When La on Hf's site in monoclinic HfO2 [P21/c] (charge +2, spin 3/2, about C1 symmetry, nucleus: La with 7 O at 2.34 to 2.42 Å, part of the defect, 4.31 Å from the atom with the most spin) is calculated with PBEsol on HSE06 geometries (remark: a lower, rearranged state exists), the integrated spin magnetization in the atom's Voronoi volume is 0.049 electrons. When the reaction Si-Si + HF → Si-F + H-Si of one molecule with one Si-Si bond in Si-rich hydrogenated amorphous silicon nitride (a-SiN:H, 13 at.% H, Si₅₂N₅₆H₁₆ supercell) (at a 2.34 Å bond chosen as representative, where the Si under attack is bound to 3 N and 1 Si and the departing Si to 3 N and 1 Si, the latter's back bonds at 94°, 101° and 129° to the bond) is calculated with r²SCAN on r²SCAN+rVV10 geometries (remark: not checked against measurements; the glass is a bond-switching model), the energy of the molecular precursor state relative to the gas-phase molecule plus the empty glass is -0.17 eV. When aqueous [Ni(HO2)3(H2O)3]⁻ (octahedral, triplet, ligand bound by 3 O, protonated at O ×3; ligand, in any protonation state: peroxide) is calculated with ωB97M-V/SMD//B3LYP-D4 with 12 explicit outer waters, the net IAO charge on the outer-sphere waters is -0.35 e. When a Zn atom (bonded to 4 O; 3.70 Å from the defect) at an O vacancy holding two H (charge +2; as one H on metal and a hydroxyl; the missing O was bonded to 3 In and 1 Zn; nearest metals In at 2.1 Å, In at 2.1 Å, In at 2.6 Å, Zn at 2.7 Å and Ga at 3.2 Å) in amorphous InGaZnO₄ generated with a cooling rate of 3 K/ps is calculated with LAK on r²SCAN geometries (remark: such values missed their lab check; a learned potential made the glass), the QCC C_Q for Zn-67 is 18.8 MHz.